Simulation summary

* BiNiAtO₆ (P-31c): r²SCAN+U Ni quadrupolar coupling constant CQ (absolute value) 1.07 MHz, highest nuclear quadrupole resonance frequency of nickel 0.534 MHz, principal EFG component Vzz at the At site 5.23 ×10²¹ V/m², η of the EFG at At 0.00, principal EFG component Vzz at the O site 13.7 ×10²¹ V/m², η of the EFG at O 0.63
* TiTa₂Sb (P4₂/mmc): r2SCAN Ta quadrupolar coupling constant CQ (absolute value) 641 MHz, highest nuclear quadrupole resonance frequency of tantalum 130 MHz, principal EFG component Vzz at the Sb site -3.05 ×10²¹ V/m², η of the EFG at Sb 0.77, Sb quadrupolar coupling constant CQ (absolute value) 40.0 MHz, highest nuclear quadrupole resonance frequency of antimony 11.0 MHz
* Ag₆Zn₆In (P6/mmm): r2SCAN In quadrupolar coupling constant CQ (absolute value) 248 MHz, highest nuclear quadrupole resonance frequency of indium 41.4 MHz
* LaMgPt₂Ge₂ (P-3m1): r2SCAN Mg quadrupolar coupling constant CQ (absolute value) 3.52 MHz, highest nuclear quadrupole resonance frequency of magnesium 1.06 MHz, principal EFG component Vzz at the Ge site 8.12 ×10²¹ V/m², η of the EFG at Ge 0.00, Ge quadrupolar coupling constant CQ (absolute value) 38.5 MHz, highest nuclear quadrupole resonance frequency of germanium 6.41 MHz